DFT (r2SCAN) run on LuNbSe4 (C2/c) finished: formation energy = -1.23 eV per atom